- Cu2TiAs2 (P-3m1, #164): HSE06 lowest optical phonon at the zone centre (negative if imaginary) 103.0 cm⁻¹
- Ga2AlAsSb2 (P3m1, #156), lattice fixed to that of Ga2AlPSb2: HSE12s calculated smallest direct gap 0.324 eV
- PdPbF6 (R-3, #148): PET-MAD-S 1.6+D3(BJ) (machine-learned potential) lowest optical phonon at the zone centre (negative if imaginary) 85.14 cm⁻¹
- BCl (P4_2/nmc, #137), at 0.5 GPa: HSE06+D3 calculated smallest direct gap 4.318 eV
- CsCl-type NiAl: r2SCAN+rVV10 density of states within about 0.4 eV of the Fermi level 0.427 states/eV per atom
- MgZn2SSe2 (Cm, #8): PET-MAD-S 1.6 (machine-learned potential) (remark: without LO-TO splitting) highest zone-center phonon 340 cm⁻¹
- MgZnCd2S2Se2 (Pm, #6): HSE06 volume 25.0 Å³ per atom
- Cs2Y2MgZnSe6 (Amm2, #38): r2SCAN mean electronic relative permittivity 4.694, long-wavelength refractive index (mean over directions) 2.167
- Li2HfI6 (P-31m, #162): HSE06+D3 calculated smallest direct gap 3.156 eV
- L10 IrMn (P4/mmm, #123), ε_[001] = +1.5%, uniaxial: LDA density of states within about 0.4 eV of the Fermi level 1.104 states/eV per atom, largest spin moment on one atom 2.213 μB
- AlCo2Ni (P4/mmm, #123): rVV10 density of states within about 0.4 eV of the Fermi level 1.178 states/eV per atom, spin polarisation near the Fermi level -63.39 %, largest spin moment on one atom 1.371 μB
- RbBa2TaO5 (Immm, #71), (010) biaxial strain, ε = +0.8%: PBEsol calculated band gap 3.31 eV